First-principles data

AlAs<sub>5</sub>Ga<sub>5</sub>P (P3m1) by r2SCAN meta-GGA → calculated lowest direct band-gap energy E<sub>dir</sub> 1.117 eV
BaCaBiBr (R-3m) by DSH → calculated lowest direct band-gap energy E<sub>dir</sub> 2.821 eV
BrIK<sub>4</sub>O (I4mm) by HISS → calculated lowest direct band-gap energy E<sub>dir</sub> 2.946 eV
cubic Tl2SiF6 (Fm-3m) by r2SCAN meta-GGA → calculated lowest direct band-gap energy E<sub>dir</sub> 5.367 eV